First-principles data

Task: estimate the HSE06 result for a slab model of the (101) surface of strontium yttrium copper oxide Sr2YCu3O6 (thickness t ≈ 11 Å (ordered-cell indices), Au substitution at the outermost Cu sites).
Answer: magnetization M 0.07 Bohr magnetons per atom

Q: What does r²SCAN give for P at the O position (5-fold site) in orthorhombic barium oxide BaO3 [Aea2] (P doping level: 16.7%)?
A: The net magnetic moment of the simulation cell (spin only) is 1 μ_B and the maximum spin magnetic moment on a single atom is 0.120 μ_B.

Task: estimate the PBEsol result for the neutral N self-interstitial in monoclinic hafnium chromium nitride Hf5CrN6 [P2/m] (24-atom simulation cell, with respect to the elemental phases).
Answer: energy of formation 1.82 eV

Task: estimate the HSE06 result for tetragonal ordered Hf0.5Zr0.5Au [P4mm].
Answer: bulk modulus B 144 GPa

Q: What does LDA give for the (010) orthorhombic indium aluminum arsenide InAl2As3 surface [Pmn21] (12.4 Å thick film) (remark: doubtful: it includes the strain energy of another functional's geometry)?
A: The surface energy is 0.68 J/m^2.

Task: estimate the r²SCAN result for CsRb2Au3SbAs [R3m].
Answer: bulk modulus B 20 GPa

Q: What does MS-B86bl give for orthorhombic Ti2Al intermetallic [Pnma]?
A: The computed VBM–CBM gap is 0.00 eV.

Q: What does r²SCAN give for the neutral S self-interstitial in monoclinic Zn7S5Te2 [Cm] (28 atoms per supercell)?
A: The maximum host-atom displacement is 1.042 Å.

Q: What does r²SCAN+rVV10 give for a nanosheet of tetragonal titanium niobium selenide TiNbSe [P4/nmm] (thickness of 2 layers)?
A: The mean density of states in a window of roughly ±0.2 eV centred on EF is 0.573 states/eV per atom.

Task: estimate the N12-SX result for the (110) surface of La2STe2 [Cmc21] (8.7 Å film).
Answer: ionisation energy 5.18 eV

Q: What does r²SCAN give for a (001)-oriented surface of monoclinic silicon (Si) [P21/m] (H-passivated thin film, t = 15.7 Å)?
A: The E_vac − E_CBM is 3.84 eV.

Q: What does PBEsol give for a neutral Si vacancy (site 6 of 6) in SnSi3C [R3m] (40-atom cell)?
A: The mean density of states in a window of roughly ±0.4 eV centred on EF is 0.151 states/eV per atom.

Q: What does r²SCAN+rVV10 give for a neutral vacancy on the N sublattice (site 6 of 8) in rhombohedral yttrium scandium indium nitride YSc6InN8 [R3m] (48 atoms per supercell)?
A: The computed maximum gap around the Fermi energy is 0.372 eV and the computed gap between the highest occupied and lowest unoccupied levels is 0.000 eV.

Task: estimate the SOGGA11 result for orthorhombic Nb6ZrV2Cr3 intermetallic [Cmmm].
Answer: mean density of states in a window of roughly ±0.4 eV centred on EF 1.341 states/eV per atom

Task: estimate the r²SCAN result for the (100) tetragonal Cs2MnF2Cl4 surface [I4/mmm] (10.3 Å thick film).
Answer: ionisation energy 6.78 eV

Task: estimate the r²SCAN+rVV10 result for a (001)-oriented surface of monoclinic magnesium metavanadate (MgV2O6) [C2/c] (5.4 Å thick film).
Answer: ionisation energy 7.71 eV